Calculated properties

Calculations on a (010) surface slab of HgGa₂Se₂ (about 9 Å thick ({11-20} on the underlying hexagonal axes)) with sX-LDA yield a conduction band minimum below the vacuum level of 4.25 eV. With HSEsol, we obtain for the (010) facet of lithium aluminum diselenide in Pna2₁ (8.3 Å film) a conduction band minimum below the vacuum level of 3.02 eV. With PBEsol, we obtain for the (010) surface of Tl2Cu2HfSe4 in C2/m (3.8 Å film) a conduction band minimum below the vacuum level of 4.04 eV. Calculations on the (110) facet of La₃AgO₆ in P2/m (9.5 Å film) with PBEsol yield a conduction band minimum below the vacuum level of 4.32 eV. With LAK, we obtain for an atomically thin sheet of boron monoselenide a conduction band minimum below the vacuum level of 2.46 eV. With HSE06, we obtain for the (100) facet of Sr₂Ca₂Bi₂S in I4/mmm (10.3 Å film) a conduction band minimum below the vacuum level of 2.37 eV. With HSE06, we obtain for the (112̄0) facet of LiLuTe₂ in R3̄m (6.3 Å film) a conduction band minimum below the vacuum level of 3.33 eV. With HSE03, we obtain for the (110) facet of RbBaHgBi in F4̄3m (11.9 Å film) a conduction band minimum below the vacuum level of 1.95 eV.